DFT results

r2SCAN meta-GGA gives orthorhombic Li2NbH7 (lithium niobium hydride) (space group Amm2) a magnetic moment of 0.00 Bohr magnetons per atom.
r2SCAN meta-GGA predicts that cubic Cs2KRuF6 (cesium potassium ruthenium fluoride) (space group Fm-3m) has a density ρ of 4.59 g cm⁻³, a decomposition energy (negative if stable) of -25 meV/atom and a cohesive energy of 4.04 eV per atom.
r2SCAN meta-GGA gives tetragonal PbGeO4 (space group I41/a) a density ρ of 8.42 g cm⁻³, a decomposition energy (negative if stable) of 79 meV/atom and a cohesive energy of 4.34 eV per atom.
PBE against the same structure gives tetragonal OsO2 (osmium oxide) (space group I4/m) (compare: structure) a PBE energy relative to the lower-energy structure reported in the trial of 85 meV/atom.
r²SCAN+U predicts that CrB2O4 (space group P21/c) has a volume per atom of 10.8 A^3/atom.
a test of r²SCAN's magnetic order (no splitting calculated) predicts that orthorhombic K2RuO4 (potassium ruthenium oxide) (space group Pnma) has an average altermagnetic spin splitting (HSE06) of 0.000 eV.
the Bethe-Salpeter equation (on r²SCAN's bands) predicts that LiBF4 (space group I-4) has a lowest singlet exciton binding energy from the Bethe–Salpeter equation of 2.799 eV, a first bright exciton energy above S1 of 860 meV, a total oscillator strength per unit volume of the lowest-energy bright exciton of 2.76 per nm³ and a first bright exciton's oscillator strength in its most strongly absorbed polarisation of 8.3 per nm³.
r2SCAN meta-GGA gives Ca9Cu7Ag2 (space group Pmmm) a density ρ of 3.54 g cm⁻³, a decomposition energy (negative if stable) of 63 meV/atom, a cohesive energy of 2.96 eV per atom and a density of states at the Fermi energy of 0.48 per eV per atom.
r²SCAN+rVV10 gives tetragonal ordered Hg0.75Zn0.25Se (space group I-42m) a volume per atom of 27.2 A^3/atom.
r2SCAN meta-GGA predicts that orthorhombic PtGaAl intermetallic (space group Cmm2) has a volume per atom of 16.9 A^3/atom.
GGA-PBE gives AgBiS2 (space group Fd-3m) a density ρ of 6.98 g cm⁻³ and a cohesive energy of 3.03 eV per atom. In experiments on AgBiS2 (phase not stated), the density is 7.02 g/cm³ (300 K, X-ray density).
PBEsol+DMFT at 600 K with a fixed double counting predicts that orthorhombic ThFeCo2Ni2 intermetallic (space group Cmmm) (double counting: fixed, kelvin: 600) has a percentage of magnetic-ion-derived states at the poorer edge of the DMFT gap Eg, reported as 0 if Eg is zero or set by a wide band of 0.0 %.
r²SCAN+D4 gives monoclinic P4O2S6 (space group C2/c) a magnetic moment of 0.00 Bohr magnetons per atom.
r2SCAN meta-GGA predicts that cubic CoNi3H (cobalt nickel hydride) (space group Pm-3m) has a ΔEf of 0.06 eV per atom.
rev-vdW-DF2 predicts that TaBr5 (space group C2/m) has a ΔEf of -0.92 eV per atom. Experiment gives TaBr5 (phase not stated) a formation enthalpy of -143 kcal/mol (298 K).
r²SCAN+U gives cubic double perovskite WMnSr2O6 a calculated minimum direct energy gap of 1.90 eV.
r²SCAN+U fit to orders, Monte Carlo predicts that hexagonal NiO (nickel oxide) (space group P63/mmc) (transition: Néel) has a Néel temperature from energy mapping of 306 K. Experiment gives NiO (rock salt, Fm-3m) a Néel temperature of 530 K (approximate).
r²SCAN+U predicts that tetragonal CrSr3SbO7 (space group I4mm) has a calculated energy band gap of 0.76 eV.
r2SCAN meta-GGA predicts that BaLuF5 (space group P4/mmm) has a volume per atom of 13.7 A^3/atom.
r2SCAN meta-GGA gives orthorhombic Mn2PdO4 (manganese palladium oxide) (space group Imma) a largest atomic magnetic moment of 3.79 μ_B, a saturation magnetisation μ_0M_s of 0.90 T, a magnitude of the spin polarization at the Fermi level of 12 % and an energetic preference for ferromagnetism over the lowest-lying alternative ordering of 21 meV per magnetic atom.
HSE06 hybrid DFT gives triclinic KSi2BO6 (space group P1) a calculated energy band gap of 7.20 eV.
r²SCAN+rVV10 gives tetragonal Fe2Na2OS2 (space group I4/mmm) a volume per atom of 15.9 A^3/atom.
HSE06 hybrid DFT gives SrBeGeO4 (space group Cc) a ΔEf of -2.51 eV per atom.
r2SCAN meta-GGA gives Er2NiSb2 (space group R3m) an O2 mass uptake (step 1) of 5.0 %.